Calculated properties

Ga$_{4}$HgAs$_{4}$Te (space group P1), start: r²SCAN, carriers: electrons by G0W0 from r2SCAN → m$_{e}$* (G0W0, lightest direction) 0.05 mₑ, G0W0 electron effective mass along the heaviest direction 0.06 mₑ, assured electron DOS mass m$_{de}$ from one-shot GW 0.05 mₑ, electron complexity factor (G0W0) 0.9, assured G₀W₀ conduction-band complexity factor 0.9
TiBi$_{2}$O$_{5}$ (space group Cmc2$_{1}$), start: r²SCAN, carriers: electrons by G0W0 from r2SCAN → m$_{e}$* (G0W0, lightest direction) 0.36 mₑ, G0W0 electron effective mass along the heaviest direction 0.44 mₑ, assured electron DOS mass m$_{de}$ from one-shot GW 0.37 mₑ, electron complexity factor (G0W0) 0.9, assured G₀W₀ conduction-band complexity factor 0.9
PtSeS (space group F$\bar{4}$3m), start: r²SCAN, carriers: electrons by G0W0 from r2SCAN → m$_{e}$* (G0W0, lightest direction) 0.36 mₑ, G0W0 electron effective mass along the heaviest direction 0.36 mₑ, assured electron DOS mass m$_{de}$ from one-shot GW 0.77 mₑ, electron complexity factor (G0W0) 3.1, assured G₀W₀ conduction-band complexity factor 3.1
PdPt3Si4S4 (space group R3), start: r²SCAN, carriers: electrons by G0W0 from r2SCAN → m$_{e}$* (G0W0, lightest direction) 1.19 mₑ, G0W0 electron effective mass along the heaviest direction 1.80 mₑ, assured electron DOS mass m$_{de}$ from one-shot GW 4.13 mₑ, electron complexity factor (G0W0) 4.4, assured G₀W₀ conduction-band complexity factor 4.4